Calculated properties

Q: What does HSE06 hybrid DFT give for Ni on Al's site in alpha-Al2O3 (R-3c) (charge -1, spin 1, about C3 symmetry, nucleus: O with 4 Al at 1.83 to 2.01 Å, 4.2 Å from the atom with the most spin, mean of 3 alike)?
A: The isotropic hyperfine parameter a for ¹⁷O is -0.97 MHz, the axial component of the ¹⁷O hyperfine tensor, (A∥ − A_iso)/2 is -0.26 MHz, the CQ(¹⁷O) is 2.29 MHz, the EFG asymmetry (Vxx − Vyy)/Vzz is 0.72, the N↑ − N↓ in the atom's Voronoi cell is 0.002 electrons and the net p-electron spin within the atom's projector augmented-wave sphere is 0.001 electrons.

Task: estimate the PBEsol on HSE06 geometries result for a complex of F at the O position and F at the O position in rutile titania (P4₂/mnm, tetragonal) (charge +1, spin 1/2, about C1 symmetry, nucleus: O with 3 Ti at 1.86 to 2.02 Å, 2.02 Å from the atom with the most spin) (remark: this charge is never the stable one).
Answer: isotropic hyperfine parameter a for ¹⁷O 4.01 MHz, axial component of the ¹⁷O hyperfine tensor, (A∥ − A_iso)/2 -1.71 MHz and N↑ − N↓ in the atom's Voronoi cell 0.010 electrons

Task: estimate the PBEsol on HSE06 geometries result for Ga on Hf's site next to Y on Hf's site in HfZrO4 (Pc) (polar orthorhombic phase, Hf and Zr in alternate (001) planes, charge -1, spin 1/2, about C1 symmetry, nucleus: O with 1 Zr at 2.06 Å, 1 Hf at 2.10 Å and 1 Y at 2.15 Å, 2.92 Å from the atom with the most spin) (remark: a lower, rearranged state exists).
Answer: isotropic hyperfine parameter a for ¹⁷O -2.93 MHz, axial component of the ¹⁷O hyperfine tensor, (A∥ − A_iso)/2 -5.69 MHz, CQ(¹⁷O) 1.44 MHz and N↑ − N↓ in the atom's Voronoi cell 0.036 electrons

Task: estimate the r²SCAN on HSE06 geometries result for a complex of an O vacancy defect and Nb at the Hf position in m-hafnium dioxide (charge +2, spin 1/2, on the O site with 3 Hf at a mean 2.08 Å, about C1 symmetry, nucleus: O with 1 Nb at 2.07 Å and 3 Hf at 2.17 to 2.36 Å, 2.07 Å from the atom with the most spin) (remark: in a test radical the isotropic part was over 25% off the all-electron value).
Answer: isotropic hyperfine parameter a for ¹⁷O -9.65 MHz and axial component of the ¹⁷O hyperfine tensor, (A∥ − A_iso)/2 -6.53 MHz

Q: What does DD-PBE0 on HSE06 geometries give for S at the O position in MgO (magnesia) (charge +1, spin 1/2, about D2h symmetry, nucleus: O with 6 Mg at 2.11 to 2.18 Å, 2.92 Å from the atom with the most spin, mean of 2 alike)?
A: The isotropic hyperfine parameter a for ¹⁷O is -23.5 MHz, the axial component of the ¹⁷O hyperfine tensor, (A∥ − A_iso)/2 is -22.7 MHz, the CQ(¹⁷O) is -2.39 MHz and the N↑ − N↓ in the atom's Voronoi cell is 0.135 electrons.

Q: What does HSE06 hybrid DFT give for W at the Sn position in rutile stannic oxide (charge +1, spin 1/2, about D2h symmetry, nucleus: O with 3 Sn at 2.05 to 2.06 Å, 4.98 Å from the atom with the most spin, mean of 4 alike) (remark: sensitive to the k-mesh; rough, as it's sensitive to the k-mesh)?
A: The isotropic hyperfine parameter a for ¹⁷O is -0.79 MHz and the axial component of the ¹⁷O hyperfine tensor, (A∥ − A_iso)/2 is -0.55 MHz.

Task: estimate the r²SCAN on HSE06 geometries result for a complex of Mg at the Zr position and C at the O position in monoclinic zirconium oxide (P2₁/c, monoclinic) (charge -1, spin 1/2, on the O site with 3 Zr at a mean 2.09 Å, about C1 symmetry, nucleus: O with 3 Zr at 2.04 to 2.13 Å, 2.81 Å from the atom with the most spin) (remark: this charge is never the stable one; in a test radical the isotropic part was over 25% off the all-electron value).
Answer: isotropic hyperfine parameter a for ¹⁷O -4.61 MHz and axial component of the ¹⁷O hyperfine tensor, (A∥ − A_iso)/2 -1.49 MHz

Q: What does DD-PBE0 on HSE06 geometries give for a complex of N at the O position and Ge at the Y position in cubic yttrium(III) oxide (charge +3, spin 1/2, on the Y site with 6 O at a mean 2.28 Å, about C1 symmetry, nucleus: O with 1 Ge at 1.94 Å and 3 Y at 2.34 to 2.40 Å, 2.87 Å from the atom with the most spin)?
A: The isotropic hyperfine parameter a for ¹⁷O is -7.41 MHz, the axial component of the ¹⁷O hyperfine tensor, (A∥ − A_iso)/2 is -3.34 MHz, the CQ(¹⁷O) is -4.67 MHz and the N↑ − N↓ in the atom's Voronoi cell is 0.019 electrons.